Simulation summary

With r²SCAN ΔSCF, we obtain for a Zn atom (with a share of the trapped electrons; neighbours O at 2.00, 2.02 and 2.05 Å; nearest metal Zn at 2.51 Å; 1.75 Å from the defect) at an O vacancy (charge 0; the missing O was bonded to 1 Ga and 3 Zn; nearest metals Zn at 1.7 Å, Zn at 1.8 Å, Ga at 1.8 Å, Zn at 2.6 Å and In at 3.4 Å) in amorphous InGaZnO₄ (remark: not checked against measurements; a learned potential made the glass) a core-level Zn 2p binding-energy shift (relative to its element's mean in the defect-free film) of 0.18 eV.